Task: estimate the r²SCAN+U result for Ca$_{3}$O$_{13}$Sr$_{2}$V$_{3}$ (P1, no. 1).
Answer: bulk elastic modulus 80 GPa

Q: What does DFT (r2SCAN) give for CaLaO$_{4}$Y (Pnma, no. 62)?
A: The bulk elastic modulus is 126 GPa.

Task: estimate the DFT (r2SCAN) result for C$_{19}$Sc$_{11}$V$_{8}$ (R3m, no. 160).
Answer: bulk elastic modulus 173 GPa

Task: estimate the DFT (r2SCAN) result for C$_{2}$HfNb (R$\bar{3}$m, no. 166).
Answer: bulk elastic modulus 280 GPa